{"compound": "dilithium metasilicate (Li2SiO3)", "space_group": "Cmc2_1, No. 36", "system": "(110) surface, slab thickness = 9.2 Å", "method": "HSE06@PBE", "calculated bandgap [eV]": 6.16}
{"compound": "ZrO2", "space_group": "Pca21", "system": "(100) surface, 10.5 Å film", "method": "PBEsol", "ionization energy [eV]": 7.34}
{"compound": "YSc2InN4", "space_group": "I-4m2", "system": "neutral N vacancy (next to 2 In, 3 Sc and 1 Y), under -0.75% of biaxial strain in the (001) plane, 40-atom cell, from the pure elements", "method": "PBEsol", "defect formation energy [eV]": 2.08}
{"compound": "InGaO3", "space_group": "P6_3/mmc, No. 194", "system": "Sn(Ga) defect, 1 out of 6", "method": "PBE+D3", "remark": "doubtful: it includes the strain energy of another functional's geometry", "substitution energy E_sub [eV]": 1.80}